[r2SCAN shifted to the HSE06 gap] LaBaSi₄N₇ (space group P6₃mc, hexagonal): direct absorption onset at α = 1 μm⁻¹ = 4.62 eV, theoretical excess of the optical onset over the energy gap = 0.90 eV, direct absorption onset at α = 10 μm⁻¹ = 5.06 eV, α at 589 nm (direct transitions only) = 0.00 per μm, ideal PCE at 0.5 μm absorber thickness (direct transitions only) = 0.0 %
[r2SCAN shifted to the HSE06 gap] Ca2PaScP4 (space group P2/m): long-wavelength index of refraction = 3.51, electronic dielectric constant = 12.3, optical constant n at 589 nm = 3.80, birefringence in the long-wavelength limit = 0.309, double refraction for 589 nm light = 0.498, direct absorption onset at α = 1 μm⁻¹ = 0.98 eV
[r2SCAN+rVV10] C₁₅H₁₆N₂O₃S (space group P1̄, triclinic): effective mass of holes at 4° to the b-axis = 20 m_e, effective mass of holes in a direction inclined at 3° to [11̄1] = 33 m_e
[r2SCAN+rVV10] rubidium bismuth selenide Rb₃BiSe₃ (space group P2₁3, cubic): C11 = 27.2 GPa, C12 = 8.0 GPa, C44 = 6.9 GPa
[HSE06 hybrid DFT] nickel tantalum oxide NiTaO₄ (space group I4₁md, tetragonal): theoretical energy gap = 2.07 eV
[r2SCAN meta-GGA] lanthanum palladium phosphide LaPdP (space group P6̄m2, hexagonal): electric field gradient (EFG) Vzz at lanthanum nuclei = -3.92 ×10²¹ V/m², electric field gradient asymmetry η at the lanthanum nucleus = 0.00, unsigned quadrupole coupling constant (QCC) of La = 19.5 MHz, highest ν_NQR(La) = 4.18 MHz, electric field gradient (EFG) Vzz at phosphorus nuclei = -4.02 ×10²¹ V/m², electric field gradient asymmetry η at the phosphorus nucleus = 0.00
[r2SCAN meta-GGA] Sr3InGa3 (space group C2/m): avg. Bader charge (Sr) = 1.30 e, avg. Bader charge (In) = -0.59 e, avg. Bader charge (Ga) = -1.10 e
[r2SCAN meta-GGA] scandium gallium sulfide Sc₄GaS₃ (space group I4/mmm, tetragonal): average volume per atom = 18.5 Å3/atom
[r2SCAN meta-GGA] Fe-Ni compound Fe₂Ni₇ (space group P6̄2m, hexagonal): bulk modulus B0 = 208 GPa
[r2SCAN meta-GGA] V-Cr compound V₃Cr₇ (space group C2/m, monoclinic): heat of formation = 0.03 eV atom⁻¹
[r2SCAN meta-GGA] scandium chloride Sc₇Cl₁₂ (space group R3, rhombohedral): E_hull = 22 meV/atom, cohesive energy Ec = 4.40 eV atom⁻¹, ρ = 2.82 g cm⁻³
[r2SCAN+rVV10] potassium calcium bromide K₂Ca₃Br₈ (space group C2/m, monoclinic): E_hull = 25 meV/atom, cohesive energy Ec = 3.77 eV atom⁻¹, ρ = 3.00 g cm⁻³
[r2SCAN+rVV10] CuCsCl₂F (space group Fmmm, orthorhombic): me* (DOS) = 3.3 m_e, effective density of states at the conduction band edge at 300 K = 1.5e+20 cm⁻³, energy offset of the next same-spin conduction band = 0.39 eV, valence-band hole effective mass = 0.90 m_e, hole density-of-states effective mass = 1.5 m_e, effective valence band density of states (300 K) = 4.4e+19 cm⁻³
[r2SCAN meta-GGA] Ca-Y-Ni compound CaY₁₂Ni₆ (space group Im3̄, cubic): average volume per atom = 25.9 Å3/atom
[r2SCAN+rVV10] C₁₅H₁₁FO (space group Cc, monoclinic): electric field gradient (EFG) Vzz at oxygen nuclei = -17.3 ×10²¹ V/m², electric field gradient asymmetry η at the oxygen nucleus = 0.14, unsigned quadrupole coupling constant (QCC) of O = 10.7 MHz, highest ν_NQR(O) = 3.21 MHz, electric field gradient (EFG) Vzz at fluorine nuclei = 27.2 ×10²¹ V/m², electric field gradient asymmetry η at the fluorine nucleus = 0.21
[r2SCAN shifted to the HSE06 gap] Li-Ti-Pd-Ga compound LiTiPdGa (space group F4̄3m, cubic): α at 589 nm (direct transitions only) = 95 per μm, ideal PCE at 0.5 μm absorber thickness (direct transitions only) = 17.7 %
[r2SCAN+U] PtCoTeO₆ (space group P4₂nm, tetragonal): 5p orbital population per Te atom (occupied states) = 1.3, centroid of the occupied Te 5p PDOS (E_VBM = 0) = -6.70 eV, 2p orbital population per O atom (occupied states) = 5.0, centroid of the occupied O 2p PDOS (E_VBM = 0) = -4.01 eV
[HSE06 hybrid DFT] cesium strontium rhodium fluoride CsSrRhF₆ (space group Imma, orthorhombic): theoretical energy gap = 3.35 eV
[r2SCAN meta-GGA] NbAsO₄ (space group Pnna, orthorhombic): unsigned quadrupole coupling constant (QCC) of As = 205 MHz, highest ν_NQR(As) = 113 MHz
[r2SCAN meta-GGA] CdSeO₃ (space group Pnma, orthorhombic): B/G ratio = 2.62, longitudinal acoustic velocity = 4.67 km/s, shear wave velocity = 2.35 km/s, vm = 2.63 km/s, Debye temperature TD = 328 K, κL,min = 0.91 W m⁻¹ K⁻¹
[r2SCAN meta-GGA] EuYGe2O7 (space group C2): 4s orbital population per Ge atom (occupied states) = 0.5, centroid of the occupied Ge 4s PDOS (E_VBM = 0) = -6.98 eV, 4p orbital population per Ge atom (occupied states) = 1.0, centroid of the occupied Ge 4p PDOS (E_VBM = 0) = -3.91 eV, 2p orbital population per O atom (occupied states) = 5.0, centroid of the occupied O 2p PDOS (E_VBM = 0) = -2.15 eV
[r2SCAN+rVV10] rubidium magnesium hafnium selenide Rb₂MgHf₂Se₆ (space group C2/m, monoclinic): E_hull = 0.0 meV/atom, cohesive energy Ec = 4.58 eV atom⁻¹, ρ = 5.40 g cm⁻³, DFT+SOC formation energy = -1.569 eV atom⁻¹
[r2SCAN+U+rVV10] potassium sodium titanium chloride KNa₂TiCl₆ (space group P1, triclinic): mean Ti spin moment together with the spin it induces in its surroundings = 1 μB
[r2SCAN meta-GGA] Cu-Al compound Cu₈Al (space group I4/mmm, tetragonal): Bader volume averaged over Cu sites = 12.3 Å³, Bader volume averaged over Al sites = 6.9 Å³